MeOH adsorbed on hydroxylated monoclinic ZrO2(-111), with 4.5 bridging OH per nm², coverage 0.75 per nm², intact | HSE06-D3//r2SCAN+rVV10 (remark: not checked against measurements; a bond of the surface opens) | Ead (negative values indicate attraction to the surface): -1.39 eV
otherwise Cl-covered Si(001)-2×1, reaction SiH3CH3(g) → SiH3* + CH3* (dissociative adsorption) at the two atoms of one dimer (bare Si and bare Si), 2.36 nm² cell | HSE06-D3(BJ)//r2SCAN+rVV10 (remark: not checked against measurements) | binding energy of the reactant to the surface (negative if bound): -0.85 eV | energy change on forming the product from the separated reactants: -2.66 eV
thermal NiSi2 ALD on Si-terminated NiSi2(111) with the β-diketonate precursor Ni(acac)2 pulsed before the co-reactant SiH3Cl, doses: 10 Pa for 2 s then 100 Pa for 10 s, with 5 s purges, acac: acetylacetonate | a mean-field microkinetic model on RPBE//rev-vdW-DF2 (worse than guessing on published processes) (remark: this model missed its lab check; the model has no sink for the precursor's carbon, so any that stays limits growth; saturation is unsure, as dense layers rebuild the surface; no growth of NiSi2; that may be false, as this functional puts deposition too far uphill; not yet steady) | net number of Ni atoms deposited per unit area per cycle at 400 °C: 0.00 atoms/nm² | net number of Si atoms deposited per unit area per cycle at 400 °C: 0.0053 atoms/nm²
alpha-quartz SiO2 in P3221, F on O's site, net spin 1 μB at charge 0 and 0 μB at charge -1, in a metastable form at charge -1 | DFT-HSE06 (remark: one charge is never the lowest (negative U)) | ΔQ (0/-1): 2.81 amu^½ Å | maximum atomic displacement between charge states 0 and -1: 0.29 Å
gas-phase dissociative ionization e⁻ + Ga(OiPr)2 → Ga(OiPr)⁺ + OiPr + 2 e⁻ | ωB97M-V//ωB97X-D3(BJ) (remark: not checked against measurements) | thermochemical threshold at 0 K: 10.35 eV
Ru adatom on pristine freestanding monolayer h-BN | HSE06+rVV10 on r2SCAN+rVV10 geometries (remark: not checked against measurements; the top is a crossing of two electronic states) | through-sheet diffusion barrier from where the atom lands: 6.03 eV
single Rh adatom on freestanding graphene with one C vacancy, lattice expanded 4% in both in-plane directions, where it lands, in a periodic sheet of 71 atoms | r2SCAN+rVV10 | adatom-side work function: 4.31 eV
PH2 + F⁺ + 2e⁻ channel in the electron ionization of gas-phase PH2F | PBE0-D3(BJ)//ωB97X-D3(BJ) (remark: not checked against measurements) | thermochemical threshold at 0 K: 22.01 eV
CCCCC on the (0001) surface of ruthenium | optB88-vdW//rev-vdW-DF2 (remark: the same calculation in rev-vdW-DF2 missed its lab check) | reaction energy of formation from gaseous CH4 and gaseous H2: 7.62 eV
amorphous Al2O3 with 7.2 OH per nm², reaction O-H* + MoCl5 → O-MoCl4* + HCl at a full inhibitor layer of acetylacetone (enol) (bound by Hacac + OH* → C5H7O2* + H2O; 3.6 per nm²), 1.11 nm² cell, gas at 10 Pa | transition-state theory on HSE06-D3(BJ)//r2SCAN+rVV10 (remark: not checked against measurements; a surface atom is drawn up, over an unknown barrier; an unconfirmed saddle; one patch of a glass that a learned potential made; the adsorbed precursor is ionized, so this holds only at about one per cell; the slab has a lower form; with estimated vibrations) | log10 of net reaction events per site per second at 250 °C, disregarding competing reactions: -13.4 | log10 of net reaction events per site per second at 400 °C, disregarding competing reactions: -11.0 | log10 of net reaction events per site per second at 550 °C, disregarding competing reactions: -9.4
Si3N4/Al0.25Ga0.75N (polar faces), N atom (bonded to 1 Si at 1.84 Å, 1 Al at 1.91 Å and 2 Ga at 1.98 to 2.06 Å; 5.1 Å from the defect's centre; 0.7 Å into the Al0.25Ga0.75N from the interface at the N face (000-1) of Al0.25Ga0.75N) at an N vacancy (charge +2; spin moment 1 μB; 1.8 Å into the amorphous Si3N4 from the interface at the N face (000-1) of Al0.25Ga0.75N) in a stack | PBEsol ΔSCF on HSE06 geometries (remark: atoms' shifts narrowly missed their lab check; one small model of the interface) | final-state shift ΔE_fin(N 1s) relative to the defect-free Al0.25Ga0.75N interior mean: 0.03 eV
single-atom Cl adsorbate on the Si termination of tetragonal WSi2(112) | detailed balance with unit sticking on r2SCAN+rVV10//rev-vdW-DF2 (remark: the same calculation in rev-vdW-DF2 missed its lab check on binding energies) | log10 of the rate constant for desorption in s⁻¹ at 200 °C: -27.3 | log10 of the rate constant for desorption in s⁻¹ at 300 °C: -20.1 | log10 of the rate constant for desorption in s⁻¹ at 400 °C: -15.0